DD-PBE0 predicts that an interstitial O2 in amorphous InGaZnO_x (In:Ga:Zn = 1:3:6) (void-adjacent site where it sits as triplet O2 in charge state 0, neither O bonded to a metal) (remark: a learned potential made the glass; not checked against measurements, and a related check on crystals missed; one site in one model) has a trap depth Ec − Et (−/0) of 1.56 eV.
B3LYP-D4/C-PCM with no outer waters predicts that aqueous-phase [Zn(NH3)5]2+ (five-coordinate TBP, S = 0) has a bond length r(N-H) at the H bearing the most positive charge of 1.024 Å, a zero-point energy (ZPE) of 496.4 kJ/mol, a harmonic vibrational frequency for symmetric stretching of the bonds to zinc of 368 cm^-1 and a CN_Zn of 5.
transition-state theory on r2SCAN+rVV10 gives the reaction [C2H2N3]H* + HfCp(NMe2)3 → [C2H2N3]Hf(C5H5)(NMe2)2* + HNMe2 (HfCp(NMe2)3 = (cyclopentadienyl)tris(dimethylamido)hafnium) at a full inhibitor layer of 1,2,4-triazole (bound by triazole → C2H3N3*; 3.8 per nm²), less one molecule per cell, on Ru(0001) (clean surface) (in-plane cell area 1.57 nm², pressure of the gas 10 Pa) (remark: not checked against measurements; an unconfirmed saddle; with estimated vibrations) an Arrhenius Ea of the reaction from the adsorbed state at 250 °C of 0.01 eV, a log10(A / s⁻¹) for the reaction from the adsorbed state at 250 °C of 8.4, a log10 of the rate constant from the adsorbed state in s⁻¹ at 250 °C of 8.2, a decadic logarithm of the reverse reaction rate constant, k in s⁻¹, at 250 °C of 6.6 and a log10 of the fraction of impinging molecules that react at 250 °C of -0.2.
ωB97X-D3(BJ) predicts that the product complex of the gas-phase protolysis Nb((CH3)3CN)(N(CH3)2)3 + HCOOH → Nb((CH3)3CN)(N(CH3)2)2(HCOO) + HN(CH3)2 (multiplicity = 1) has a molar entropy at 298 K and 1 bar referenced to the isolated reactants of -187.0 J/(mol K) and a Hirshfeld partial charge summed over the first reactant's atoms of 0.20 e.
r²SCAN predicts that the P21/c monoclinic phase of ZrO2 with In dopants on 6.25% of cation sites and Ta co-dopants on 6.25% (fully relaxed, single Zr28In2Ta2O64 SQS) has an average clamped static dielectric constant of 20.5, a lowest principal static dielectric constant at constant strain of 16.7, an intermediate principal static dielectric constant at constant strain of 21.5 and a largest principal low-frequency dielectric constant, clamped (fixed strain) of 23.1.
LDA gives wurtzite Al0.75Sc0.25N containing 16.7 at.% gallium relative to total cations ((0001) film, -3% biaxial strain, one Al28Sc12Ga8N48 SQS) (remark: not checked against measurements) an ε11^S (static, ⊥ c) of 9.41 and a static dielectric constant parallel to c at constant strain, ε∥^S of 11.07.
DD-RSH-CAM predicts that interstitial Pt in zinc-blende GaAs (F-43m) (remark: a lower state may be missing; a further charge may be stable; a charge may not be stable; this method missed its lab check) has a maximum stable charge state of 1 e.
transition-state theory on r2SCAN+rVV10 gives the reaction GaCl3(g) + H* → GaCl2* + HCl(g) (exchange with a surface group; the molecule's Cl atom bonds to the surface group's H atom, and the rest of the molecule stays on the surface) at a surface N adatom on H-covered GaN(0001)-2×2 with N adatoms (1.05 nm² cell) (remark: not checked against measurements; the products lie above the transition state; the saddle may be that of another motion) a log₁₀ of the first-order rate constant for reaction from the adsorbed state, in s⁻¹, at 700 °C of -2.6, a log₁₀ of the first-order rate constant for reaction from the adsorbed state, in s⁻¹, at 900 °C of 0.3 and a log₁₀ of the first-order rate constant for reaction from the adsorbed state, in s⁻¹, at 1100 °C of 2.3.
HSE06 on r2SCAN geometries predicts that N-doped 4H-SiC (P6₃mc, 3.0×10²¹ cm⁻³, 6.25% of C sites substituted) (periodic supercell, dopant charge state q = 0, k site next to 4 Si, undoped r2SCAN cell parameters, site point group 3m, SOC not included) (remark: this method missed its lab check; another form is close in energy, and other methods may prefer it) has a calculated band-gap change ΔEg for jellium electron doping of the pure host to the same carrier concentration of -0.092 eV, a Drude effective mass of the pure host with as many conduction electrons on a homogeneous positive background of 0.482 m₀ and a bare plasma frequency ωp of the dopant-free host with equally many electrons in jellium of 2.94 eV.
rev-vdW-DF2 gives Ti(HN(CH3)2)(N(CH3)2)2CpN adsorbed on N/Ti-terminated TiN(100) (remark: this method missed its lab check) a formation energy relative to Ti(s), CH4(g), NH3(g) and H2(g) of 8.17 eV.
r²SCAN gives Pca2₁ ZrO2 with 6.25% Nb on cation sites and 3.12% N on anion sites (fully relaxed, single Zr30Nb2O62N2 SQS) (remark: not checked against measurements) a cell length a of 5.287 Å, a cell length b of 5.061 Å and a unit-cell dimension along the c axis of 5.094 Å.
HSE06-D3//r2SCAN+rVV10 predicts that HCl adsorbate on a bare m-HfO2(-111) slab (coverage 0.76 per nm², reacted: split into Cl (on Hf) and H (on O), 1 Cl-H bond opened) (remark: not checked against measurements) has an energy change on reactive adsorption of the gas-phase molecule (negative if exothermic) of -2.23 eV.
PW6B95-D3(BJ)//ωB97X-D3(BJ) gives the gas-phase reaction HF + Si(NH2)4 → NH3 + SiF(NH2)3 (second reactant: a molecular model of an amino group; surface modeled: silicon nitride) (remark: not checked against measurements) a H(products) − H(reactants) at 298 K of -95.3 kJ/mol.
scalar-relativistic r2SCAN gives the isolated neutral O–Ba diatomic system (pair energy minus the sum of the isolated-atom energies, lowest state found) (remark: not checked against measurements) a pair interaction energy at an interatomic distance of 0.5 Å of 867.9 eV, a pair interaction energy at an interatomic distance of 0.6 Å of 496.1 eV, a pair interaction energy at an interatomic distance of 0.7 Å of 302.8 eV, a pair interaction energy at an interatomic distance of 0.8 Å of 188.0 eV, a pair interaction energy at an interatomic distance of 0.9 Å of 112.9 eV and a pair interaction energy at an interatomic distance of 1 Å of 65.22 eV.
B2GP-PLYP-D3(BJ)//ωB97X-D3(BJ) predicts that the gas-phase dissociation ZnMe(CF3) → Zn(CF3) + CH3 (remark: not checked against measurements) has a bond strength (BDE, 0 K) of 3.10 eV.
LAK on r2SCAN geometries predicts that an In atom (bonded to 6 O at 2.15 to 2.34 Å) in amorphous InGaZnO4 quenched at 3 K/ps (defect-free, melt-quenched sample 4) (remark: such values missed their lab check, which had only other elements; a learned potential made the glass; the sign means little, as η is near 1) has a ¹¹⁵In quadrupolar coupling constant C_Q of 110 MHz.
r²SCAN predicts that an O atom (bonded to 3 In; to 3 In and 1 Zn without the defect; 3.02 Å from the defect) at interstitial H (charge -1; as a hydroxyl; nearest metals Zn at 2.4 Å, Zn at 2.5 Å, In at 2.5 Å, In at 2.9 Å and In at 3.3 Å) in a-InGaZnO (In:Ga:Zn = 5:1:3) (remark: not checked against measurements; a learned potential made the glass; it may ionize in a larger cell; metals trap two of the electrons, and in HSE06 such forms are almost never as stable as charge +1; includes a lasting rearrangement of the glass; without the cell's charged background, about 0.2 eV higher per unit of positive charge; with the core hole its sign may differ) has an O 1s BE shift (initial state only) vs. mean O BE of the defect-free film of -0.56 eV and a change in the atom's initial-state O 1s binding energy on introducing the defect of -0.27 eV.
rev-vdW-DF2 predicts that the surface dissociation step CH2NH2* + * → CH2NH* + H* on Al/Sc-terminated Al3Sc(111) has a N-H bond length in the transition state (breaking bond) of 1.35 Å, a transition-state imaginary-mode wavenumber with immobile slab atoms, sign dropped of 1301 cm^-1, a net Bader charge of the adsorbate at the transition state of -1.44 e and a ΔE_ZPE‡ for the forward reaction of -0.21 eV.
LAK on r2SCAN geometries predicts that Ge-doped 4H-SiC (P6₃mc, 1.3×10²¹ cm⁻³, 2.78% of C sites substituted) (periodic supercell, dopant charge state q = 0, k site next to 4 Si, undoped r2SCAN cell parameters, site point group 3m, SOC not included) (remark: not checked against measurements; another form is close in energy, and other methods may prefer it; the valence band edge is ill-defined) has a calculated mean energy of the second-lowest impurity band in the gap (above the valence band edge) of 0.49 eV, a calculated bottom of the second-lowest impurity band in the gap (above the valence band edge) of 0.17 eV, a calculated top of the second-lowest impurity band in the gap (above the valence band edge) of 0.72 eV, a filling of the second-lowest impurity band in the gap of 100 %, a share on Ge of the second-lowest impurity band in the gap of 27 % and a share on Ge's neighbors of the second-lowest impurity band in the gap of 19 %.
scalar-relativistic Hartree-Fock predicts that an isolated pair of neutral Ag and Au atoms (lowest electronic state found, relative to the separate atoms) (remark: not checked against measurements) has a pair interaction energy at an interatomic distance of 0.4 Å of 8243.2 eV, a pair interaction energy at an interatomic distance of 0.45 Å of 5733.2 eV, a pair interaction energy at an interatomic distance of 0.5 Å of 4112.1 eV, a pair interaction energy at an interatomic distance of 0.6 Å of 2270.0 eV, a pair interaction energy at an interatomic distance of 0.7 Å of 1306.7 eV and a pair interaction energy at an interatomic distance of 0.8 Å of 767.6 eV.
PBEsol predicts that rock-salt TiC (remark: not checked against measurements) has a squared free-carrier (Drude) plasma energy of 12.9 eV².
HSE06 predicts that hydrogen interstitial (H_i) in a-In-Ga-Zn-O with In:Ga:Zn = 2:3:1 (mean over 9 sites with 1 In + 1 Ga around the site, Fermi level at the conduction band minimum, against ½H2) (remark: a learned potential made the glass; not checked against measurements) has a ΔEf for q = -1, considering only hydridic H for q = -1 of 1.05 eV.
LAK on r2SCAN geometries gives a Ga atom (neighbours O at 1.88, 1.92, 1.92, 1.99 and 2.00 Å; nearest metal Ga at 2.72 Å; 3.74 Å from the defect) at an O vacancy (charge +1; the missing O was bonded to 2 Ga and 1 Zn; nearest metals Ga at 1.9 Å, Ga at 2.0 Å, Zn at 2.5 Å, Ga at 3.0 Å and Ga at 3.2 Å) in amorphous Ga-Zn oxide (Ga:Zn = 5:1) (remark: a learned potential made the glass; this form is never the stable one in HSE06) an integrated s spin density within the atom's PAW sphere of 0.002 electrons, a p contribution to the atom's net spin in its projector augmented-wave (PAW) sphere of 0.001 electrons and a spin-up minus spin-down d occupation in the atom's PAW sphere of 0.000 electrons.
ωB97X-D3(BJ) predicts that gaseous Rh(NH2)2 (name: diamidorhodium) has a Hirshfeld partial charge on rhodium of 0.31 e, a net charge of each amido ligand from Hirshfeld population analysis of -0.16 e, a Hirshfeld spin population on the Rh atom of 0.94 and a Hirshfeld spin population on each NH2 ligand of 0.03.